Calculated properties

TlCuThTe3 (Cmcm) was studied in r²SCAN+rVV10, where its density equals 7.69 g/cm³, its energy above competing phases equals -10 meV/atom and its cohesive energy equals 4.26 eV/atom. Al(CN2)F (Pmmm) was studied in DFT (r2SCAN), where its density equals 2.59 g/cm³ and its cohesive energy equals 5.73 eV/atom. Within r²SCAN+rVV10, NaW3O9 (Pmmm) is found to have a density of 6.86 g/cm³, an energy above competing phases of 82 meV/atom, a cohesive energy of 6.27 eV/atom and a states at Fermi level of 0.23 per eV per atom. HgPb2P2 (P-3m1) was studied in DFT (r2SCAN), where its density equals 7.13 g/cm³, its energy above competing phases equals 61 meV/atom and its cohesive energy equals 2.55 eV/atom. Within DFT (r2SCAN), GaGe3Si6 (I-4m2) is found to have a density of 3.58 g/cm³, an energy above competing phases of 35 meV/atom, a cohesive energy of 4.21 eV/atom and a states at Fermi level of 0.11 per eV per atom. Within r²SCAN+rVV10, Mo2In9S4 (P-3m1) is found to have a density of 6.61 g/cm³, an energy above competing phases of 24 meV/atom, a cohesive energy of 3.58 eV/atom and a states at Fermi level of 0.30 per eV per atom. Within DFT (r2SCAN), KCd2 (P63/mmc) is found to have a density of 5.02 g/cm³, an energy above competing phases of 12 meV/atom, a cohesive energy of 1.10 eV/atom and a states at Fermi level of 0.47 per eV per atom. Within DFT (r2SCAN), Sc3P2 (Pnma) is found to have a density of 3.46 g/cm³, an energy above competing phases of -24 meV/atom, a cohesive energy of 5.20 eV/atom and a states at Fermi level of 0.51 per eV per atom. Within r²SCAN+rVV10, Pb2HgO3 (C2/c) is found to have a density of 9.25 g/cm³ and a cohesive energy of 3.57 eV/atom. Hf6Be22B (Fm-3m) was studied in DFT (r2SCAN), where its density equals 6.87 g/cm³, its energy above competing phases equals 146 meV/atom, its cohesive energy equals 4.55 eV/atom and its states at Fermi level equals 0.31 per eV per atom. Within DFT (r2SCAN), Sr2(NO3)(OH)3 (P-62m) is found to have a density of 3.57 g/cm³, an energy above competing phases of -21 meV/atom and a cohesive energy of 4.40 eV/atom. Within DFT (r2SCAN), SmAgTiO4 (P-421m) is found to have a density of 6.84 g/cm³ and an energy above competing phases of 72 meV/atom. Within r²SCAN+rVV10, α-tin(II) sulfide is found to have a density of 5.12 g/cm³, an energy above competing phases of 11 meV/atom and a cohesive energy of 3.78 eV/atom. In experiments on SnS (Pnma), the density is 5.2 g/cm³ (herzenbergite, from X-ray cell) and the cohesive energy is 682 kJ/mol, or 3.53 eV per atom (heats of formation). MgZrRh2 (Fm-3m) was studied in DFT (r2SCAN), where its density equals 8.27 g/cm³, its energy above competing phases equals -61 meV/atom, its cohesive energy equals 5.42 eV/atom and its states at Fermi level equals 0.23 per eV per atom. Li6NCl3 (I4/m) was studied in r²SCAN+D4, where its density equals 1.77 g/cm³ and its energy above competing phases equals 48 meV/atom. Within r²SCAN+rVV10, LaOsI (P-3m1) is found to have a density of 7.98 g/cm³, an energy above competing phases of 56 meV/atom, a cohesive energy of 5.66 eV/atom and a states at Fermi level of 0.43 per eV per atom. Within DFT (r2SCAN), LiMg2Ag (Fm-3m) is found to have a density of 3.70 g/cm³, an energy above competing phases of -21 meV/atom, a cohesive energy of 2.16 eV/atom and a states at Fermi level of 0.32 per eV per atom. LiMg4Au5Ge5 (I-4) was studied in DFT-PBEsol, where its density equals 8.32 g/cm³ and its states at Fermi level equals 0.38 per eV per atom. ordered Hg0.5Cd0.5S (C2/c) was studied in r²SCAN+rVV10, where its density equals 6.76 g/cm³ and its cohesive energy equals 2.55 eV/atom. Within DFT (r2SCAN), Li3CaMg2Ge3 (P-4m2) is found to have a density of 3.19 g/cm³, an energy above competing phases of 37 meV/atom, a cohesive energy of 2.86 eV/atom and a states at Fermi level of 0.16 per eV per atom. anatase-type ZrO2 (I41/amd) was studied in DFT (r2SCAN), where its density equals 4.75 g/cm³, its energy above competing phases equals 48 meV/atom and its cohesive energy equals 7.48 eV/atom. When ZrO2 (monoclinic, P21/c) is measured, the density is 5.83 g/cm³. When ZrO2 (phase not stated) is measured, the cohesive energy is 7.7 eV per atom (heat of atomization, solid oxide). Ba3PI3 (R3m) was studied in r²SCAN+rVV10, where its density equals 4.38 g/cm³ and its cohesive energy equals 3.86 eV/atom. Within optB86b-vdW, NaBaP (P-62m) is found to have a density of 3.80 g/cm³ and an energy above competing phases of -75 meV/atom. Within DFT-PBEsol, La3PbH (Pm-3m) is found to have a density of 8.15 g/cm³ and a states at Fermi level of 1.26 per eV per atom.